{"formula": "orthorhombic MnAsS", "sg": "Pmn2_1, orthorhombic", "xc": "r²SCAN", "ρλ along the worst axis [×10⁻¹⁶ Ω m²]": 39.2}